Compound  Symmetry  Case  Functional  Calculated E_gap [eV]  expt.
Sc6As4TeS  C2/m  -  HSEsol  0.00  -
C2H12Al2N2  P21/c  -  B3PW91  6.21  -
VSn3S4Te4  P3m1  -  HSE06  0.00  -
ZrTiCu  Cmmm  -  HSE06  0.00  -
UPd2Si2  I4/mmm  -  AM05+SOC  0.00  band gap = 0 eV (ThCr2Si2 type, a metal, no gap)
HgMnTe2  P3m1  on the lattice of HgZnTe2  PBEsol  0.00  -
CrFCl2  Immm  -  rev-vdW-DF2  0.79  -
MgBeZn2Se4  I-42m  -  HSE06  3.15  -